Simulation summary

Within r2SCAN, tetragonal SrPtCd6 [P4/mmm, No. 123] is found to have a ρ of 8.004 g/cm³, a ⟨dNN⟩ of 2.863 angstrom, a cell length a of 4.566 angstrom, a lattice parameter c of 9.527 angstrom and an avg. 1NN shell distance (Cd site) of 3.010 angstrom.
tetragonal Ti4MnAg3 [P4/mmm, No. 123] was studied in LDA (remark: doubtful), where its atomic volume equals 15.1 Å³ per atom.
Within PBEsol, rhombohedral Li3O2 [R-3m, No. 166] is found to have a ρ of 1.251 g/cm³, a ⟨dNN⟩ of 1.781 angstrom, a cell length a of 6.162 angstrom and an average nearest-neighbor distance at the 2-coordinate Li site of 1.781 angstrom.
Within r²SCAN-L, trigonal BaSrRh2O6 [P3m1, No. 156] (biaxially strained by +3.6% in the (0001) plane) is found to have an atomic volume of 15.1 Å³ per atom.